Computed values

CSi$_{5}$ (I$\bar{4}$m2, #119), under uniaxial strain of -2% in the [001] direction by r2SCAN → volume 16.3 Å³/atom
AgCoNi (P3m1, #156) by PBEsol (remark: doubtful) → volume 12.6 Å³/atom